DFT results

Formula	Symmetry	System	Method	Remark	Result
amorphous InGaZnO₄ quenched at 3 K/ps	-	O atom (bonded to 2 In and 1 Zn; 2.64 Å from the defect) at interstitial H (charge +1; as a hydroxyl; nearest metals Ga at 2.5 Å, Zn at 2.7 Å, Zn at 2.7 Å, In at 2.8 Å and Zn at 2.8 Å)	HSE06 on r²SCAN geometries	such values missed their lab check; a learned potential made the glass	¹⁷O NMR quadrupolar coupling parameter C_Q 5.08 MHz
freestanding (100)-oriented monoclinic HfO₂ (P21/c) thin film with a thickness of 6 cation layers	-	NH substituted for O on both faces, 1 per face per 27 Å² cell	HSE06 on r²SCAN+rVV10 geometries	this method missed its lab check; sensitive to the arrangement of H; the k-mesh can miss a band edge	bulk-referenced ionization potential (average of the two surfaces) 7.04 eV
hexagonal tungsten monocarbide	P6̄m2	free-standing (112̄0) slab, 1.75 nm thick,, 12-atomic-layer-thick film	r2SCAN	not checked against measurements; magnetic here, unlike the bulk, perhaps spuriously	per-atom excess energy E_exc vs. bulk (0 K) 0.298 eV/atom; (E − E_bulk)/A at 0 K (A the nominal surface area) 4.00 J/m2
amorphous In-Ga-Zn oxide (In:Ga:Zn = 1:4:1)	-	O atom (bonded to 2 Ga and 2 Zn; 3.86 Å from the defect) at interstitial H (charge -1; as H on metal; nearest metals In at 1.9 Å, In at 2.0 Å, Zn at 2.8 Å, In at 2.9 Å and Ga at 3.2 Å)	r2SCAN	not checked against measurements; a learned potential made the glass; usually not the lowest form at this charge; without the cell's charged background, about 0.2 eV higher per unit of positive charge; with the core hole its sign may differ	initial-state O 1s core-level shift (CLS) from the mean O binding energy in the defect-free film 0.17 eV; O 1s binding energy shift in the initial-state approximation, relative to the same atom without the defect -0.12 eV
Al(OH)₂(H₂O)–OAl(OH)₂(H₂O) + H₃O⁺(aq) (Al–O acid hydrolysis, Al₂O₃ cluster model)	-	explicit solvation by 3 extra waters, 1 molar etchant, hydrolytic mechanism	ωB97M-V/C-PCM//B3LYP-D4	this method missed its lab check; the change with temperature is unreliable; the metal has fewer neighbors than in many solids, so may react far more easily than its film; the metal may hold too few waters; ωB97M-V's barriers on metals are below measured ones; forms with a further bridge, which can be much lower, were left out	log10 of the pseudo-first-order Eyring rate constant per bond in s⁻¹ at 80 °C and 1 mol/L etchant 2.1; log10 of the pseudo-first-order Eyring rate constant per bond in s⁻¹ at 160 °C and 1 mol/L etchant 3.7
wurtzite AlN with Sc on 25% of the cation sites	-	(0001) film at -1% biaxial strain, one quasi-random Al36Sc12N48 cell	PBEsol	the same calculation in r2SCAN+rVV10 missed its lab check	square of the thickness-mode electromechanical coupling factor kt 13.3 %
gas-phase dissociative electron attachment e⁻ + Hf(NH2)2(NMe2)2 → Hf(NH2)(NMe2)2 + NH2⁻	-	-	B2GP-PLYP-D3(BJ)//ωB97X-D3(BJ)	not checked against measurements	thermochemical threshold at 0 K 3.95 eV
one Cu atom on free-standing monolayer 1H-MoS2 with two neighbouring empty S columns	-	-	RPBE on r²SCAN+rVV10 geometries	not checked against measurements; leaving the opening costs more	out-of-plane migration barrier through the layer from the landing site 1.90 eV
c-diindium trioxide	-	Mg_{In} defect, charge +1, spin 1, on the In site with 6 O at a mean 2.19 Å, about C1 symmetry, nucleus: O with 1 Mg at 2.08 Å and 3 In at 2.19 to 2.32 Å, 3.39 Å from the atom with the most spin	HSE06	a lower, rearranged state exists	¹⁷O A-tensor eigenvalue of smallest magnitude 0.37 MHz; principal component of A(¹⁷O) with the second-largest magnitude 0.60 MHz; largest-magnitude principal value of the ¹⁷O hyperfine tensor -55.5 MHz; core correction A1c to the ¹⁷O Fermi-contact hyperfine coupling 16.3 MHz
free pair of neutral lithium and chromium atoms	-	interaction energy as a fraction of the bare internuclear repulsion, lowest state identified	scalar-relativistic r²SCAN	not checked against measurements	ratio of the interatomic potential to the unscreened nuclear Coulomb repulsion at 1.3 Å 0.00745; ratio of the interatomic potential to the unscreened nuclear Coulomb repulsion at 1.4 Å 0.00567; ratio of the interatomic potential to the unscreened nuclear Coulomb repulsion at 1.5 Å 0.00428; ratio of the interatomic potential to the unscreened nuclear Coulomb repulsion at 1.6 Å 0.00313; ratio of the interatomic potential to the unscreened nuclear Coulomb repulsion at 1.8 Å 0.00133; ratio of the interatomic potential to the unscreened nuclear Coulomb repulsion at 2 Å 2.86e-05
gaseous ZrCl2(OEt)⁻	-	singlet, anion of: dichloro(ethoxo)zirconium	r²SCAN-D4//ωB97X-D3(BJ)	-	electronic energy difference (triplet minus singlet) 0.05 eV
amorphous indium gallium zinc oxide with an atomic ratio of In:Ga:Zn = 3:2:1	-	O atom (of those within 4 Å) whose 1s level changes most at an O vacancy (charge +2)	r²SCAN ΔSCF	not checked against measurements; a learned potential made the glass; without the cell's charged background, about 0.2 eV higher per unit of positive charge; some sites include a lasting rearrangement of the glass	average O 1s chemical shift from the mean oxygen binding energy in the defect-free film (8 sites) 0.05 eV; minimum ΔEB(O 1s) over 8 sites, referenced to the mean for O in the defect-free film -0.66 eV; XPS binding-energy shift of O 1s from the oxygen average in the defect-free film (highest value among 8 sites) 0.80 eV
non-polar orthorhombic (Pbcn) Hf0.5Zr0.5O2 with Be on 3.12% of the cation sites and compensating vacancies on 1.56% of the O sites	-	stress-free, one quasi-random Zr16Hf15BeO63 cell	PBEsol	not checked against measurements	shortest pseudocubic lattice parameter 4.970 angstrom; median of the three pseudocubic lattice parameters 5.183 angstrom; largest of the three pseudocubic cell lengths 5.652 angstrom
BCC Ta asymmetric tilt GB (Σ3, GB planes (111̄)/(1̄1̄5), tilt axis [11̄0])	-	-	RPBE	the same calculation in r2SCAN missed its lab check	EGB 0.563 J/m2
(0001) surface of β-Si₃N₄ with 6.0 OH and 6.0 NH groups per square nanometre	-	reaction N-H* + Hf(NMe2)4 → N-Hf(NMe2)3* + HNMe2 (Hf(NMe2)4 = tetrakis(dimethylamido)hafnium) at a full inhibitor layer of bis(dimethylamino)dimethylsilane (bound by SiMe2(NMe2)2 + H* → SiC4H12N* + C2H7N; 2.0 per nm²), 1.50 nm² periodic slab, gas held at 10 Pa	transition-state theory on ωB97M-V//r²SCAN+rVV10	not checked against measurements; a surface atom is drawn up, over an unknown barrier; from a constrained structure, not a true saddle; other bonds change too; the slab has a lower form; with estimated vibrations	log10 of the surface reaction rate constant relative to the adsorbed state, k in s⁻¹, T = 250 °C -35.3
α-cristobalite SiO2(101) with 4.9 single silanols per nm²	-	Zr atom (in C16H42N4Zr; bonded to 4 N, and to O of the surface) of reacted Zr(NEt2)4 (turned into C16H42N4Zr (with H2 from the slab, on O)), coverage 0.61 per nm²	r²SCAN ΔSCF on r²SCAN+rVV10 geometries	its lab check passed, but had no case like this; its calibration, in a metal, may not carry over; other products may be lower; less sure for a transition metal in a compound	Zr 3d5/2 core-electron binding energy (CEBE) from the adsorbate-free substrate's vacuum level on a scale anchored to one measured line 186.95 eV
gas-phase ion-pair formation e⁻ + c-C4H7F → C4H7⁺ (SMILES [CH]1CCC1) + F⁻ + e⁻	-	parent molecule: fluorocyclobutane	r²SCAN-D4//ωB97X-D3(BJ)	not checked against measurements	thermochemical threshold at 0 K 8.51 eV
SiClI* dissociation to SiI* + Cl* over the Ru/Si-terminated CsCl-type RuSi(110) slab	-	-	harmonic transition-state theory on optB88-vdW//rev-vdW-DF2	the same calculation in rev-vdW-DF2 missed its lab check on barriers	base-10 logarithm of the forward reaction rate constant in s⁻¹ at 200 °C 6.7; base-10 logarithm of the forward reaction rate constant in s⁻¹ at 300 °C 7.7; base-10 logarithm of the forward reaction rate constant in s⁻¹ at 400 °C 8.4; log10 of the reverse rate coefficient in s⁻¹ per surface site at 300 °C, for unit coverages of the reacting species 11.5
the reaction C2H4* → CH2CH* + H* on Si-terminated C54-TiSi2(111)	-	-	harmonic transition-state theory on optB88-vdW//rev-vdW-DF2	the same calculation in rev-vdW-DF2 missed its lab check on barriers	base-10 logarithm of the forward reaction rate constant in s⁻¹ at 200 °C 6.4; base-10 logarithm of the forward reaction rate constant in s⁻¹ at 300 °C 7.5; base-10 logarithm of the forward reaction rate constant in s⁻¹ at 400 °C 8.4; log10 of the reverse rate coefficient in s⁻¹ per surface site at 300 °C, for unit coverages of the reacting species 6.6; log10 of the probability of reaction per surface impingement from the gas at 300 °C -3.1
alpha-tungsten diphosphide	-	r2SCAN-relaxed structure, b < c < a	r²SCAN + Boltzmann transport with a constant relaxation time	this method missed its lab check on Hall coefficients for a constant mean free path; a component's sign depends on the scattering that is assumed; so anisotropic that a polycrystal's value can lie far from the mean	direction-averaged ordinary low-field Hall coefficient RH at 295 K (negative for electrons) -6.34 ×10⁻¹⁰ m³/C
GeCl₄ adsorbed on silicon (100)-(2×1) terminated with one Cl per dimer atom	-	adsorbed as the whole molecule, 0.85 per square nanometre	r²SCAN+rVV10	-	q_ads (Bader, net) 0.00 e; vacuum level shift ΔE_vac due to adsorption 0.04 eV
missing O atom near the interface of amorphous SiO₂ with amorphous InGaZnO₄, atomistic model 2	-	in the amorphous SiO₂, 1.7 Å away from interface 1	HSE06	one site in one model; shallow levels aren't counted; includes a wider rearrangement of the stack	thermodynamically stable charge state with EF at the valence band maximum of amorphous InGaZnO₄ 2 e; stable charge q with the Fermi energy at the amorphous InGaZnO₄ conduction-band edge 0.00 e
Ru⁺ production in the gas phase through e⁻ + RuF → Ru⁺ + F + 2e⁻	-	-	ωB97M-V//ωB97X-D3(BJ)	not checked against measurements; an atom's spin-orbit lowering may be too small	thermochemical threshold at 0 K 11.44 eV
hexagonal RhSi₃Y₂	P6₃/mmc	r2SCAN lattice parameters and atomic positions	PBEsol + Boltzmann transport with a constant mean free path	the same calculation in r2SCAN missed its lab check	normal Hall coefficient at 295 K (low field along a, negative for n-type conduction) 1.98 ×10⁻¹⁰ m³/C; ordinary Hall coefficient R0 in the low-field limit (T = 295 K, H ∥ c, negative for electrons) 19.2 ×10⁻¹⁰ m³/C; direction-averaged ordinary low-field Hall coefficient RH at 295 K (negative for electrons) 7.72 ×10⁻¹⁰ m³/C